Calculated properties

formula & space group & functional & remark & result \\
\hline
MgCd2ZnO4 & Pmm2 & DD-r2SCANH & - & theoretical band gap E$_{g}$ 2.60 eV \\
Zr$_{4}$Ta$_{4}$SiGe$_{3}$ & Amm2, #38 & GGA-PBEsol & doubtful: it relaxed to a cell whose proportions differ from the given one's by over 8% & volume per atom 18.1 A^3/atom \\